Ba3GeO (Pnma)
functional: r2SCAN meta-GGA
crystal density: 5.36 g cm⁻³
E$_{compound}$ − E$_{competing}$ phases: -29 meV per atom
cohesive energy: 4.08 eV/atom

Sc4O2S3 (P63/mmc)
functional: r2SCAN+rVV10
crystal density: 3.69 g cm⁻³
E$_{compound}$ − E$_{competing}$ phases: 34 meV per atom
cohesive energy: 6.33 eV/atom
density of states at the Fermi level: 0.39 per eV per atom

ordered Hg$_{0.2}$Cd$_{0.8}$Te (R3m)
functional: r2SCAN+rVV10
crystal density: 6.18 g cm⁻³
E$_{compound}$ − E$_{competing}$ phases: 2 meV per atom
cohesive energy: 2.30 eV/atom

As2 Be1 (C2/c)
functional: r2SCAN meta-GGA
crystal density: 4.65 g cm⁻³
cohesive energy: 3.42 eV/atom

CuGaGeSiAs4 (I-4)
functional: r2SCAN meta-GGA
crystal density: 5.14 g cm⁻³
E$_{compound}$ − E$_{competing}$ phases: -2 meV per atom
cohesive energy: 3.53 eV/atom

B1 C2 P1 (Pna2$_{1}$)
functional: r2SCAN meta-GGA
crystal density: 3.39 g cm⁻³
E$_{compound}$ − E$_{competing}$ phases: 148 meV per atom
cohesive energy: 6.30 eV/atom

O6 Os2 Sr1 (P$\bar{3}$1m)
functional: r2SCAN meta-GGA
crystal density: 7.43 g cm⁻³
E$_{compound}$ − E$_{competing}$ phases: 20 meV per atom
cohesive energy: 5.57 eV/atom

BaIr2P2 (P3221)
functional: r2SCAN meta-GGA
crystal density: 9.90 g cm⁻³
cohesive energy: 5.60 eV/atom

chalcopyrite Ga$_{0.5}$Al$_{0.5}$As
functional: r2SCAN+rVV10
crystal density: 4.52 g cm⁻³
E$_{compound}$ − E$_{competing}$ phases: 4 meV per atom
cohesive energy: 3.74 eV/atom

Al14 Ge1 Ta2 Zn3 (P4/nmm)
functional: r2SCAN meta-GGA
crystal density: 5.32 g cm⁻³
E$_{compound}$ − E$_{competing}$ phases: 74 meV per atom
cohesive energy: 3.80 eV/atom
density of states at the Fermi level: 0.28 per eV per atom

B2 Be1 O4 (I$\bar{4}$)
functional: r2SCAN meta-GGA
crystal density: 3.25 g cm⁻³
E$_{compound}$ − E$_{competing}$ phases: 62 meV per atom
cohesive energy: 6.58 eV/atom

Cu4 Ge4 Li5 Mg2 (F$\bar{4}$3m)
functional: r2SCAN+rVV10
crystal density: 4.97 g cm⁻³
E$_{compound}$ − E$_{competing}$ phases: 26 meV per atom
cohesive energy: 3.24 eV/atom
density of states at the Fermi level: 0.22 per eV per atom

Cs1 H1 Si8 (P2$_{1}$/m)
functional: r2SCAN meta-GGA
crystal density: 2.78 g cm⁻³
E$_{compound}$ − E$_{competing}$ phases: 52 meV per atom
cohesive energy: 4.05 eV/atom

Ta4C3 (R3m)
functional: r2SCAN meta-GGA
crystal density: 14.67 g cm⁻³
E$_{compound}$ − E$_{competing}$ phases: 59 meV per atom
cohesive energy: 8.47 eV/atom
density of states at the Fermi level: 0.19 per eV per atom

K1 Te2 Ti1 (R$\bar{3}$m)
functional: r2SCAN+rVV10
crystal density: 4.78 g cm⁻³
cohesive energy: 3.74 eV/atom

Mg2 N1 Pb1 (Cmcm)
functional: r2SCAN meta-GGA
crystal density: 6.05 g cm⁻³
E$_{compound}$ − E$_{competing}$ phases: 94 meV per atom
cohesive energy: 3.27 eV/atom
density of states at the Fermi level: 0.18 per eV per atom

B-V$_{2}$O$_{5}$ (C2/c)
functional: r2SCAN+U
crystal density: 4.23 g cm⁻³
experiment: V2O5 (Pmmn): density 3.35 g/cm³ (298 K)

GeBrCl2 (C2/c)
functional: r2SCAN+rVV10
crystal density: 3.72 g cm⁻³
E$_{compound}$ − E$_{competing}$ phases: 250 meV per atom
cohesive energy: 2.72 eV/atom
density of states at the Fermi level: 0.50 per eV per atom

ordered MgHg$_{0.25}$Cd$_{0.75}$ZnAs$_{2}$ (C2/c)
functional: r2SCAN meta-GGA
crystal density: 5.36 g cm⁻³
E$_{compound}$ − E$_{competing}$ phases: 39 meV per atom
cohesive energy: 2.33 eV/atom

Li2Ge2TeSe2 (R-3m)
functional: r2SCAN+rVV10
crystal density: 4.87 g cm⁻³
E$_{compound}$ − E$_{competing}$ phases: 113 meV per atom
cohesive energy: 3.36 eV/atom

ordered CuTe$_{0.25}$S$_{0.75}$ (I$\bar{4}$2m)
functional: r2SCAN+rVV10
crystal density: 5.32 g cm⁻³
E$_{compound}$ − E$_{competing}$ phases: 20 meV per atom
cohesive energy: 3.75 eV/atom
density of states at the Fermi level: 0.68 per eV per atom

In2 Se6 Sr5 (R$\bar{3}$m)
functional: r2SCAN meta-GGA
crystal density: 4.80 g cm⁻³
E$_{compound}$ − E$_{competing}$ phases: 24 meV per atom
cohesive energy: 4.14 eV/atom

K3Na3CaMn12Ga4As12Te4 (P-3m1)
functional: r2SCAN meta-GGA
crystal density: 4.40 g cm⁻³
cohesive energy: 3.21 eV/atom

As7 K3 (Cmc2$_{1}$)
functional: r2SCAN meta-GGA
crystal density: 3.09 g cm⁻³
E$_{compound}$ − E$_{competing}$ phases: 59 meV per atom
cohesive energy: 2.67 eV/atom

Mg3 Mn3 Ni2 O8 (R$\bar{3}$m)
functional: r2SCAN+U
crystal density: 5.08 g cm⁻³
E$_{compound}$ − E$_{competing}$ phases: 34 meV per atom

Au1 Bi2 La1 (P4/nmm)
functional: optB86b-vdW
crystal density: 11.33 g cm⁻³
E$_{compound}$ − E$_{competing}$ phases: 28 meV per atom
density of states at the Fermi level: 0.34 per eV per atom

Li1 O2 Sc1 (I4$_{1}$/amd)
functional: r2SCAN meta-GGA
crystal density: 3.44 g cm⁻³
E$_{compound}$ − E$_{competing}$ phases: -67 meV per atom
cohesive energy: 6.07 eV/atom

BaCr2O4 (Pmmn)
functional: r2SCAN+U
crystal density: 5.37 g cm⁻³
E$_{compound}$ − E$_{competing}$ phases: -64 meV per atom
experiment: BaCr2O4 (orthorhombic): density 4.9 g/cm³

As2 Ge2 Mo5 (C2/m)
functional: DFT (PBEsol)
crystal density: 8.78 g cm⁻³
E$_{compound}$ − E$_{competing}$ phases: 16 meV per atom
density of states at the Fermi level: 0.36 per eV per atom

Ba4Pb3Ti4Nb4O24 (P-43m)
functional: r2SCAN meta-GGA
crystal density: 6.84 g cm⁻³
E$_{compound}$ − E$_{competing}$ phases: 49 meV per atom
cohesive energy: 6.22 eV/atom
density of states at the Fermi level: 0.20 per eV per atom

Be7 Cu2 Sn1 Te10 (P$\bar{4}$2$_{1}$m)
functional: r2SCAN meta-GGA
crystal density: 5.39 g cm⁻³
E$_{compound}$ − E$_{competing}$ phases: 29 meV per atom
cohesive energy: 3.37 eV/atom

P4 Se3 (R3m)
functional: r2SCAN meta-GGA
crystal density: 2.91 g cm⁻³
E$_{compound}$ − E$_{competing}$ phases: 19 meV per atom
cohesive energy: 3.09 eV/atom